Computed values

r2SCAN run on low-density a-InGaZnO4 (ρ = 5.53 g/cm³), O atom (bonded to 2 Ga and 1 Zn; 2.66 Å from the defect) at interstitial H (charge -1; as H on metal; nearest metals Ga at 1.7 Å, Zn at 1.8 Å, Zn at 2.1 Å, Zn at 3.3 Å and Ga at 3.7 Å) (remark: such values missed their lab check; a learned potential made the glass; usually not the lowest form at this charge; includes a lasting rearrangement of the glass) finished: ¹⁷O quadrupolar coupling constant C_Q = 5.83 MHz, EFG asymmetry parameter η = 0.23